compound & symmetry & system & theory & remark & result \\
\hline
BN & F-43m & F migration by the interstitial mechanism, path: the lowest for long-range travel, charge +1 & DD-r2SCAN & depends on the cell's size; not checked against measurements & E_m 1.64 eV; pressure derivative of the migration barrier, dE_m/dP 2.7 Å3; lowest slope of migration energy vs. tensile biaxial strain in the (001) plane among hop orientations -159 meV/%; dE_m/dε for in-plane biaxial strain, (001) plane (ε > 0 in tension, max. over orientations) -12 meV/%; minimum strain derivative of the migration barrier over orientations, uniaxial stress along [110] (tensile strain positive) -192 meV/%; highest change in migration barrier per unit tensile strain over all orientations, uniaxial stress along [110] 179 meV/% \\
ZrSi & Cmcm & native Si interstitial (Si_i) & RPBE & the same calculation in r2SCAN missed its lab check on diffusion in compounds & E_m (∥ a) 1.37 eV; activation energy for diffusion along a (formation + migration), stoichiometric crystal at 300 °C 5.72 eV; c-axis migration barrier 1.84 eV; c-axis diffusion activation energy Q, E_f + E_m, stoichiometric composition at 300 °C 6.18 eV \\
NiSi & Pnma & Ni diffusion via vacancies, self-diffusion, directions indexed in the cell with b the shortest and c the longest axis & RPBE on r2SCAN geometries & not checked against measurements; an upper bound; activation energies built on it missed their lab check & 3D migration barrier 2.29 eV \\
monoclinic HfO2 & - & Zr hopping between interstitial positions, path: the lowest for long-range travel along one line, charge +2 & DFT (PBEsol) & not checked against measurements & E_m 2.23 eV \\
surface vacancy on fcc Ir(331) & - & larger simulation cell, 180 sites, ideal bulk termination & RPBE & the same calculation in r2SCAN missed its lab check on pure metals' adatoms & migration energy along [-110] 1.71 eV; energy barrier to migration at right angles to [-110] 1.90 eV \\
diffusion of the Mo self-interstitial along the coincidence interface of tetragonal MoSi2(110) with Si-terminated 3C-SiC(111) & - & surface cell ratio 4:9, misorientation 0.1°, ε1 = -2% and ε2 = -2.3% in SiC & RPBE & the same calculation in r2SCAN missed its lab check; an idealized interface; the defect's lowest form includes an antisite, and might come apart; may depend on the cell's width & migration energy along [-111] 2.20 eV; activation energy for in-plane migration normal to [-111] 2.20 eV; minimum migration barrier over directions, relative to the bulk value 0.95 eV; migration barrier in the easiest direction minus the bulk's, plus the segregation energy -3.96 eV \\
diffusion of the Al self-interstitial along the coincidence interface of Al3Sc(111) with Si-terminated 3C-SiC(111) & - & surface cell ratio 4:13, misorientation 13.9°, ε1 = 4.1% and ε2 = 4.1% in SiC & DFT (PBEsol) & the same calculation in r2SCAN missed its lab check; an idealized interface; metastable, as the host can rebuild around the defect & migration energy along [10-1] 0.54 eV; migration energy along [-12-1] 0.54 eV; minimum migration barrier over directions, relative to the bulk value 0.50 eV; migration barrier in the easiest direction minus the bulk's, plus the segregation energy -0.72 eV \\
diffusion of the Mo self-interstitial along the coincidence interface of tetragonal MoSi2(110) with β-Si3N4(0001) & - & surface cell ratio 3:1, misorientation 29.9°, ε1 = 3.1% and ε2 = 2.8% in Si3N4 & r2SCAN meta-GGA & this method missed its lab check; an idealized interface; metastable, as the host can rebuild around the defect; a path might leave an antisite behind & migration energy along [-111] 2.68 eV; activation energy for in-plane migration normal to [-111] 2.68 eV; minimum migration barrier over directions, relative to the bulk value 1.29 eV; migration barrier in the easiest direction minus the bulk's, plus the segregation energy -6.14 eV \\